Q: What does r²SCAN give for Au3AgLa2Ge4 (P-4m2)?
A: The ε2^inter(0.5 eV) is 71, the ε2^inter(0.75 eV) is 41, the ε2^inter(1 eV) is 29, the ε2^inter(1.25 eV) is 19, the ε2^inter(1.5 eV) is 18 and the ε2^inter(2 eV) is 20.

Q: What does r²SCAN give for PdSc2Si3 (P6/mmm)?
A: The ε2^inter(0.5 eV) is 28, the ε2^inter(0.75 eV) is 26, the ε2^inter(1 eV) is 15, the ε2^inter(1.25 eV) is 21, the ε2^inter(1.5 eV) is 26 and the ε2^inter(2 eV) is 22.

Q: What does r²SCAN give for In2PtMg3La3 (P-62m)?
A: The ε2^inter(0.5 eV) is 81, the ε2^inter(0.75 eV) is 37, the ε2^inter(1 eV) is 30, the ε2^inter(1.25 eV) is 23, the ε2^inter(1.5 eV) is 20 and the ε2^inter(2 eV) is 21.

Task: estimate the r²SCAN result for NbNiRh (Amm2).
Answer: ε2^inter(0.5 eV) 64, ε2^inter(0.75 eV) 56, ε2^inter(1 eV) 42, ε2^inter(1.25 eV) 34, ε2^inter(1.5 eV) 36 and ε2^inter(2 eV) 32

Q: What does r²SCAN give for ZnCu2Ca2 (Immm)?
A: The ε2^inter(0.5 eV) is 90, the ε2^inter(0.75 eV) is 57, the ε2^inter(1 eV) is 25, the ε2^inter(1.25 eV) is 17, the ε2^inter(1.5 eV) is 15 and the ε2^inter(2 eV) is 7.6.

Q: What does r²SCAN give for AlFeIr2 (P4/mmm)?
A: The ε2^inter(3 eV) is 22 and the ε2^inter(5 eV) is 8.6.

Q: What does r²SCAN give for Sc4NSe3 (Cmmm)?
A: The ε2^inter(3 eV) is 4.7 and the ε2^inter(5 eV) is 8.8.

Q: What does r²SCAN give for Zr3Pd3ZnIn2 (Amm2)?
A: The ε2^inter(3 eV) is 14 and the ε2^inter(5 eV) is 11.

Q: What does r2SCAN+rVV10 give for PdAuBi6 (R-3)?
A: The ε2^inter(0.5 eV) is 178, the ε2^inter(0.75 eV) is 108, the ε2^inter(1 eV) is 73, the ε2^inter(1.25 eV) is 40, the ε2^inter(1.5 eV) is 31 and the ε2^inter(2 eV) is 24.

Task: estimate the r²SCAN result for Ga6YCa5 (Immm).
Answer: ε2^inter(3 eV) 9.7 and ε2^inter(5 eV) 4.4

Task: estimate the r²SCAN result for Al6Sr2Ba (P6/mmm).
Answer: ε2^inter(3 eV) 13 and ε2^inter(5 eV) 5.7

Task: estimate the r²SCAN result for CuPdYSi2 (I-4m2).
Answer: ε2^inter(3 eV) 11 and ε2^inter(5 eV) 7.7

Q: What does r²SCAN give for AlZrPd2 (P6_3/mmc)?
A: The ε2^inter(3 eV) is 14 and the ε2^inter(5 eV) is 8.4.

Q: What does r²SCAN give for ZnCu6Si (P-6m2)?
A: The ε2^inter(3 eV) is 10 and the ε2^inter(5 eV) is 7.6.

Q: What does r²SCAN give for Cu2Pd3Zr2 (C2/m)?
A: The ε2^inter(3 eV) is 19 and the ε2^inter(5 eV) is 11.

Q: What does r2SCAN+rVV10 give for pyrite-type Bi2Pt?
A: The ε2^inter(3 eV) is 14 and the ε2^inter(5 eV) is 6.6.